According to r2SCAN with spin–orbit coupling, holes in monoclinic La4Te3S4 (C2/m, no. 12) has a Seebeck coefficient (1e+18 cm⁻³ doping, 600 K) of 712 μV/K, a Seebeck coefficient (1e+19 cm⁻³ doping, 600 K) of 514 μV/K, a Seebeck coefficient (1e+20 cm⁻³ doping, 600 K) of 315 μV/K and a Seebeck coefficient (1e+21 cm⁻³ doping, 600 K) of 115 μV/K.
At the HSE06 with spin–orbit coupling level, tetragonal Ga2AgAsSe2 (I-4m2, no. 119) shows a 600 K thermoelectric power (TEP) without doping of -523 μV/K and a 900 K thermoelectric power (TEP) without doping of -355 μV/K.
At the r²SCAN level, β-Sn (I41/amd) shows a √⟨u²⟩ per Cartesian component for Sn at 0 K of 0.046 Å.
At the r²SCAN level, cubic sodium tungstate (Fd-3m, no. 227) shows a highest longitudinal-optic (LO) polar mode frequency of 905 1/cm.
At the r²SCAN level, CaPdVO5 (P-1) (at 300 K) shows a median mean free path of heat-carrying phonons of 10 nm, a median group velocity vg of the heat carriers of 2.9 km s⁻¹ and a median relaxation time of heat-carrying phonons of 3.6 ps.
According to r²SCAN, orthorhombic HfCuYS4 (Imma, no. 74) (calculated at 300 K) has a cubic anharmonic force as a percentage of the harmonic force at classical thermal displacements of 19, a 4ph percentage of the scattering rate of heat-carrying modes of 12 and a percentage of κ_lat carried by phonon coherences of 9.
According to r²SCAN, triclinic WCaON2 (P1, no. 1) (remark: signs depend on the cell's orientation) has a Pockels coefficient r33 of -42.0 pm/V, a Pockels coefficient r13 of -23.3 pm/V, a Pockels coefficient r51 of -17.1 pm/V, a Pockels coefficient r23 of -13.4 pm/V, a Pockels coefficient r31 of 10.6 pm/V and a Pockels coefficient r12 of -8.92 pm/V.
According to r²SCAN, monoclinic Ta2Pr2O7Cl2 (C2/m, no. 12) (calculated at 600 K) has a median velocity of phonons carrying heat along the best-conducting direction of 2.6 km s⁻¹ and a median relaxation time τ of the heat carriers in the direction of maximum thermal conductivity of 2.9 ps.
At the HSE06 with spin–orbit coupling level, holes in monoclinic TiHf2Mg3N6 (C2/m, no. 12) shows a (S²σ/τ)_max at T = 300 K subject to abs(S) ≥ 100 μV/K of 12 ×10¹⁰ W/(m K² s).
At the HSE06 with spin–orbit coupling level, holes in monoclinic NbLaBa2O6 (C2/m, no. 12) shows a peak relaxation-time-normalized power factor at 300 K of 24 ×10¹⁰ W/(m K² s), a peak relaxation-time-normalized power factor at 600 K of 35 ×10¹⁰ W/(m K² s) and a peak relaxation-time-normalized power factor at 900 K of 41 ×10¹⁰ W/(m K² s).
According to r2SCAN with spin–orbit coupling, holes in triclinic PbSbF7 (P-1, no. 2) (remark: The holes are so heavy that they may hop rather than move in bands, which the calculation assumes) has a peak relaxation-time-normalized power factor at 300 K of 5.5 ×10¹⁰ W/(m K² s), a peak relaxation-time-normalized power factor at 600 K of 8.3 ×10¹⁰ W/(m K² s) and a peak relaxation-time-normalized power factor at 900 K of 12 ×10¹⁰ W/(m K² s).
According to HSE06 with spin–orbit coupling, YPdAs (Pnma) has a 300 K thermoelectric power (TEP) without doping of 0 μV/K, a 600 K thermoelectric power (TEP) without doping of -6 μV/K and a 900 K thermoelectric power (TEP) without doping of -12 μV/K.